{"compound": "Na2NiO2", "space_group": "Immm", "method": "PBEsol", "calculated band gap [eV]": 0.4}
{"compound": "ordered HgTe0.5S0.5", "space_group": "R-3m, #166", "method": "HSE06", "calculated band gap [eV]": 0.0}